Calculated properties

crystal, space group, functional, result
YCuSeS, P3m1, r2SCAN, rms displacement along one axis at 0 K (Y) 0.041 Å; rms displacement along one axis at 0 K (Cu) 0.053 Å; rms displacement along one axis at 0 K (Se) 0.041 Å; rms displacement along one axis at 0 K (S) 0.051 Å
rhombohedral MgZn₂WO₆, "R3, no. 146", r2SCAN, rms displacement along one axis at 0 K (Mg) 0.050 Å; rms displacement along one axis at 0 K (Zn) 0.047 Å; rms displacement along one axis at 0 K (W) 0.027 Å; rms displacement along one axis at 0 K (O) 0.055 Å
monoclinic ZnBe₂Se₃, "Cc, no. 9", r2SCAN, rms displacement along one axis at 0 K (Zn) 0.046 Å; rms displacement along one axis at 0 K (Be) 0.068 Å; rms displacement along one axis at 0 K (Se) 0.039 Å
orthorhombic KSnAsS₅, "Pbam, no. 55", r2SCAN+rVV10, rms displacement along one axis at 0 K (K) 0.076 Å; rms displacement along one axis at 0 K (Sn) 0.042 Å; rms displacement along one axis at 0 K (As) 0.048 Å; rms displacement along one axis at 0 K (S) 0.059 Å
Co3CuN, Pm-3m, r2SCAN, rms displacement along one axis at 0 K (Co) 0.040 Å; rms displacement along one axis at 0 K (Cu) 0.043 Å; rms displacement along one axis at 0 K (N) 0.047 Å
monoclinic HgIn₄Te₃, "P2/c, no. 13", r2SCAN+rVV10, rms displacement along one axis at 0 K (Hg) 0.043 Å; rms displacement along one axis at 0 K (In) 0.049 Å; rms displacement along one axis at 0 K (Te) 0.043 Å
Bi2ScInO6, R3, r2SCAN, rms displacement along one axis at 0 K (Bi) 0.033 Å; rms displacement along one axis at 0 K (Sc) 0.041 Å; rms displacement along one axis at 0 K (In) 0.033 Å; rms displacement along one axis at 0 K (O) 0.059 Å
monoclinic PdP₂, "C2/c, no. 15", r2SCAN, rms displacement along one axis at 0 K (Pd) 0.034 Å; rms displacement along one axis at 0 K (P) 0.044 Å
galaxite (MnAl₂O₄), -, r2SCAN+U, rms displacement along one axis at 0 K (Mn) 0.040 Å; rms displacement along one axis at 0 K (Al) 0.043 Å; rms displacement along one axis at 0 K (O) 0.050 Å
AuRhS2, R-3m, r2SCAN, rms displacement along one axis at 0 K (Au) 0.040 Å; rms displacement along one axis at 0 K (Rh) 0.031 Å; rms displacement along one axis at 0 K (S) 0.043 Å
low-temperature La₂WO₆, -, r2SCAN, rms displacement along one axis at 0 K (La) 0.035 Å; rms displacement along one axis at 0 K (W) 0.028 Å; rms displacement along one axis at 0 K (O) 0.059 Å
SrB12H12, P31c, r2SCAN, rms displacement along one axis at 0 K (Sr) 0.048 Å; rms displacement along one axis at 0 K (B) 0.063 Å; rms displacement along one axis at 0 K (H) 0.135 Å
trigonal MgZn₂P₂, "P3̄m1, no. 164", r2SCAN, rms displacement along one axis at 0 K (Mg) 0.066 Å; rms displacement along one axis at 0 K (Zn) 0.048 Å; rms displacement along one axis at 0 K (P) 0.050 Å
tetragonal LaCdSbO, "P4/nmm, no. 129", r2SCAN, rms displacement along one axis at 0 K (La) 0.036 Å; rms displacement along one axis at 0 K (Cd) 0.045 Å; rms displacement along one axis at 0 K (Sb) 0.040 Å; rms displacement along one axis at 0 K (O) 0.061 Å
MgSO4, Pnma, r2SCAN, rms displacement along one axis at 0 K (Mg) 0.057 Å; rms displacement along one axis at 0 K (S) 0.040 Å; rms displacement along one axis at 0 K (O) 0.058 Å
cubic Y₂Pd₂O₇, "Fd3̄m, no. 227", r2SCAN, rms displacement along one axis at 0 K (Y) 0.036 Å; rms displacement along one axis at 0 K (Pd) 0.028 Å; rms displacement along one axis at 0 K (O) 0.052 Å